First-principles data

LAK + Boltzmann transport with a constant relaxation time run on NiRhP (nickel rhodium phosphide) (P-62m, No. 189), r2SCAN structure (remark: the same calculation in r2SCAN missed its lab check on Hall coefficients for a constant mean free path; the mean Hall coefficient's sign depends on the scattering that is assumed) finished: ordinary weak-field Hall coefficient at 295 K (negative if electron-like) (field along a) = 1.53 ×10⁻¹⁰ m³/C, ordinary weak-field Hall coefficient at 295 K (negative if electron-like) (field along c) = -3.11 ×10⁻¹⁰ m³/C, ordinary weak-field Hall coefficient at 295 K (negative if electron-like) (averaged over directions) = -0.021 ×10⁻¹⁰ m³/C
rev-vdW-DF2 run on reaction Rh(CH2CHCH2)3(g) + 21/2 H2(g) → Rh(s) + 9 CH4(g) (remark: this method missed its lab check, putting depositions too far uphill) finished: electronic reaction energy = -10.44 eV, reaction free energy with each gas at 1 bar (200 °C) = -7.94 eV, reaction free energy with each gas at 1 bar (300 °C) = -7.73 eV, reaction free energy with each gas at 1 bar (400 °C) = -7.49 eV
PBE0-D3(BJ) on r²SCAN+rVV10 geometries run on carbon-doped oxide (SiCOH) with two CH3 for every three Si (amorphous Si27C18O45H54 model), reaction Si-CH3 + HF → Si-F + CH4 of one molecule with one Si-CH3 bond, at one 1.84 Å bond picked as typical, with the attacked Si bonded to 3 O and 1 C, and the leaving C to 3 H and 1 Si at angles of 110°, 111° and 111° to the bond (remark: not checked against measurements; the glass is a bond-switching model) finished: energy of the molecule beside the bond before it reacts (relative to the free gas and the empty glass) = -0.39 eV
ωB97M-V//ωB97X-D3(BJ) run on reaction LuH3(g) → LuH2(g) + H(g) (remark: not checked against measurements) finished: bond dissociation energy at 0 K = 3.13 eV
CCSD(T)//PBE0-D3(BJ) run on gas-phase reaction [Be(OEt)2]2 → 2 Be(OEt)2 (remark: not checked against measurements) finished: dissociation enthalpy at 298 K = 244.3 kJ/mol
PBEsol ΔSCF on r²SCAN+rVV10 geometries run on bare Ge(100), with buckled dimers (p(2×2)), O atom (bonded to 3 Ge of the surface) of reacted O3 (split into O (on Ge) and O2 (on Ge)), coverage 0.78 per nm² (remark: other products may be lower) finished: core-level O 1s binding energy (from the vacuum level of the adsorbate-free surface, calibrated to one measured line) = 535.79 eV
r²SCAN+rVV10//rev-vdW-DF2 run on the reaction MoO(NH2)Cl* → MoO(HCl)(NH)* on Mo/N-terminated β-Mo2N(001) (remark: this method puts whole depositions too far uphill) finished: reaction energy (each species adsorbed separately) = 2.04 eV
hybrid DFT (HSE06) run on GaP (gallium phosphide), point defect P_i, charge 0, spin 1/2, about Cs symmetry, nucleus: P with 1 P at 2.10 Å and 1 Ga at 2.24 Å, part of the defect and with the most spin (remark: the isotropic part lacks core polarization) finished: principal ³¹P hyperfine value (smallest in size) = -126 MHz, principal ³¹P hyperfine value (middle in size) = -129 MHz, principal ³¹P hyperfine value (largest in size) = 456 MHz
HSE06 on r²SCAN geometries run on amorphous In-Ga-Zn-O (In:Ga:Zn = 1:1:4), H atom (neighbours Zn at 1.67 Å (which has 3 O), Zn at 1.71 Å (3 O); nearest O at 2.94 and 2.95 Å) at an O vacancy holding two H (charge 0; as two H on metals; the missing O was bonded to 1 Ga and 2 Zn; nearest metals Zn at 1.8 Å, Zn at 1.9 Å, Ga at 2.4 Å, Zn at 3.3 Å and Ga at 3.3 Å) (remark: such values missed their lab check, which had only other elements; a learned potential made the glass) finished: quadrupole coupling C_Q of ²H = 0.061 MHz, field-gradient asymmetry η = 0.42
r²SCAN+rVV10 run on HBr/a-Si3N4 (4.3 NH2 nm⁻², 4.3 NH nm⁻²), coverage 0.86 per nm², intact (remark: one small patch, and a learned potential made the glass; the surface is metastable, as it has a lower form; at best metastable, as a reacted form is lower in r2SCAN+rVV10) finished: deformation energy of the surface = 0.01 eV, deformation energy of the adsorbate = 0.00 eV, interaction energy of the deformed adsorbate and surface = -0.34 eV, nonlocal dispersion term of the adsorption energy = -0.16 eV, zero-point energy change on adsorption = 0.04 eV, highest harmonic wavenumber of the adsorbate = 2519 cm-1
hybrid DFT (HSE06) run on interstitial H near the interface of amorphous Al2O3 on amorphous InGaZnO4, 0.5 Å into the amorphous InGaZnO4 from interface 1, bonded to 1 O at charge +1, bonded to 1 Ga + 1 Zn at charge -1 (remark: one site in one model; one charge is only metastable; this method missed its lab check; includes rebonding) finished: mass-weighted displacement ΔQ between the charge states (+1/-1) = 10.7 amu^½ Å
r²SCAN on r²SCAN+rVV10 geometries run on amorphous InGaZnO4 surface with OH at an areal density of 6.9 nm⁻², C atom (in C5HF6O2; bonded to H and 2 C) of reacted hexafluoroacetylacetone (enol) (split into C5HF6O2 (on Ga) and H (on O)), coverage 0.86 per nm² (remark: one small patch, and a learned potential made the glass; the surface is metastable, as it has a lower form; other products may be lower) finished: Bader charge of C (ground state) = 0.10 e
r²SCAN ΔSCF on r²SCAN+rVV10 geometries run on hydroxylated monoclinic HfO2(-111), with 2.3 terminal OH and 2.3 bridging OH per nm², C atom (bonded to 3 H and N; one of 8 alike) of intact adsorbed Zr(NMe2)4, coverage 0.76 per nm² (remark: its lab check passed, but had no case like this; at best metastable, as a reacted form is lower) finished: core-level C 1s binding energy (from the vacuum level of the adsorbate-free surface, calibrated to one measured line) = 290.08 eV
HSE06 on r²SCAN geometries run on amorphous InZnO_x (In/Zn = 5/1), O atom (bonded to 3 In at 2.06 to 2.15 Å), defect-free, quenched sample 1 (remark: such values missed their lab check; a learned potential made the glass) finished: quadrupole coupling C_Q of ¹⁷O = 3.87 MHz
rev-vdW-DF2 run on C2H5* → CH3CH* + H* step on the Si-terminated RhSi(011) slab (MnP prototype, axes b < a < c) (remark: this method missed its lab check) finished: activation barrier from the adsorbed reactant = 1.17 eV
DFT (r2SCAN) run on amorphous GaZnO_x (Ga/Zn = 2/1), O atom (bonded to 1 Ga and 2 Zn; to 1 Ga and 3 Zn without the defect; 2.98 Å from the defect) at interstitial H (charge -1; as a hydroxyl; nearest metals Zn at 2.4 Å, Zn at 2.5 Å, Zn at 2.6 Å, Zn at 2.8 Å and Ga at 2.8 Å) (remark: not checked against measurements; a learned potential made the glass; metals trap two of the electrons, and in HSE06 such forms are almost never as stable as charge +1; includes a lasting rearrangement of the glass; without the cell's charged background, about 0.2 eV higher per unit of positive charge; with the core hole its sign may differ) finished: initial-state O 1s binding-energy shift (relative to its element's mean in the defect-free film) = -0.86 eV, initial-state O 1s binding-energy shift (relative to the same atom without the defect) = -0.58 eV
LDA on r²SCAN+rVV10 geometries run on free-standing α-Al2O3(0001) slab (corundum, R-3c) with 7 cation layers, indexed on a 4.8 × 4.8 × 13.0 Å cell, 2×2 cell, bare (remark: not checked against measurements) finished: surface energy (mean of both faces) = 2.03 J/m², energy relative to the bulk α (corundum, R-3c) phase = 353.0 meV per cation, magnitude of the difference between its faces' vacuum levels = 0.01 eV
HSE06 + Boltzmann transport with a constant mean free path run on AuCu3-type ScIn3 (Pm-3m, No. 221), r2SCAN structure (remark: the same calculation in r2SCAN missed its lab check) finished: apparent carrier density from the size of the mean Hall coefficient at 295 K = 3.53 ×10²² cm⁻³, Hall mobility at 295 K per nm of mean free path = 1.62 cm²/(V s)
hybrid DFT (HSE06) run on H_O in a-GaZnO (Ga:Zn = 1:5), 21 sampled sites that can trap electrons, Fermi level at the conduction band minimum (remark: a learned potential made the glass; not checked against measurements) finished: share of sites whose stable charge is +1 = 100 %
DFT (r2SCAN) run on amorphous In-Ga-Zn oxide (In:Ga:Zn = 1:1:2), O atom (bonded to 1 In and 3 Zn; 3.07 Å from the defect) at an O vacancy holding one H (charge +1; as H on metal; the missing O was bonded to 1 In and 3 Zn; nearest metals Zn at 1.8 Å, In at 2.1 Å, Zn at 2.3 Å, Zn at 2.5 Å and Zn at 3.6 Å) (remark: such values missed their lab check; a learned potential made the glass) finished: quadrupole coupling C_Q of ¹⁷O = 1.75 MHz, field-gradient asymmetry η = 0.45
DFT (r2SCAN) run on amorphous GaZnO_x (Ga/Zn = 5/1), H that isn't a hydroxyl's at an O vacancy holding one H (charge 0; with one electron trapped on metals) (remark: not checked against measurements; a learned potential made the glass; such forms are almost never the stable ones; some sites may ionize in a larger cell; some sites aren't minima in HSE06) finished: isotropic ¹H hyperfine coupling (mean over 21 sites) = 96 MHz, isotropic ¹H hyperfine coupling (lowest of 21 sites) = -1 MHz, isotropic ¹H hyperfine coupling (highest of 21 sites) = 273 MHz, scatter (1σ) of the isotropic ¹H hyperfine coupling (over 21 sites) = 80 MHz, isotropic ¹H hyperfine coupling (mean over the 3 sites where it's bonded to 1 Ga) = 42 MHz, isotropic ¹H hyperfine coupling (mean over the 13 sites where it's bonded to 2 Ga) = 108 MHz
DFT (r2SCAN) run on Ti at the Σ9 (221)[1-10] symmetric tilt grain boundary in fcc Cu, substituting for Cu, 1.3 solute atoms per nm² finished: shortest Ti-Cu distance = 2.41 Å, Bader charge of the Ti solute = 1.42 e, expansion normal to the boundary, relative to the clean one = 0.03 Å
DFT (r2SCAN) run on O interstitial in amorphous In-Zn-O (In:Zn = 1:3), at a site where it rests at charge 0 as a peroxide ion, with O bonded to Zn at 2.08 Å, In at 2.27 Å, and O bonded to Zn at 2.02 Å, Zn at 2.02 Å, Zn at 2.05 Å (remark: a learned potential made the glass; not checked against measurements, and a related check on crystals missed; a single hole may be bound too weakly; one site in one model; includes a lasting rearrangement of the glass) finished: effective correlation energy U = -0.58 eV
ωB97M-V//ωB97X-D3(BJ) run on gas-phase dissociative ionization e⁻ + AcOEt → CH3CHOC(O)CH3 + H⁺ + 2 e⁻, parent molecule: ethyl acetate finished: thermochemical threshold energy at 0 K = 17.56 eV